When monoclinic Ba2 Cs1 I8 Y1 (P2/m, #10) is calculated with r2SCAN+rVV10, the field gradient Vzz (Cs) is 5.24 ×10²¹ V/m², the field gradient's asymmetry (Cs) is 0.61, the quadrupole coupling size (Cs) is 0.435 MHz, the highest NQR line (Cs) is 0.090 MHz, the field gradient Vzz (Ba) is 5.52 ×10²¹ V/m² and the field gradient's asymmetry (Ba) is 0.31. We ran r2SCAN on AuRh2S4 (Fd-3m) and found that its field gradient Vzz (Au) is 0.00 ×10²¹ V/m², its field gradient Vzz (Rh) is -3.96 ×10²¹ V/m², its field gradient's asymmetry (Rh) is 0.00, its field gradient Vzz (S) is 2.65 ×10²¹ V/m², its field gradient's asymmetry (S) is 0.00 and its quadrupole coupling size (S) is 4.44 MHz. When tetragonal At1 F1 Ra1 (P4/nmm, #129) is calculated with r2SCAN+rVV10, the field gradient Vzz (Ra) is 16.3 ×10²¹ V/m², the field gradient's asymmetry (Ra) is 0.00, the field gradient Vzz (At) is 2.35 ×10²¹ V/m², the field gradient's asymmetry (At) is 0.00, the field gradient Vzz (F) is -1.09 ×10²¹ V/m² and the field gradient's asymmetry (F) is 0.00. When hexagonal Al1 N2 S1 Ti4 (P-6m2, #187) is calculated with r2SCAN, the field gradient Vzz (Al) is -4.41 ×10²¹ V/m², the field gradient's asymmetry (Al) is 0.00, the quadrupole coupling size (Al) is 15.6 MHz, the highest NQR line (Al) is 4.69 MHz, the field gradient Vzz (N) is 0.17 ×10²¹ V/m² and the field gradient's asymmetry (N) is 0.00.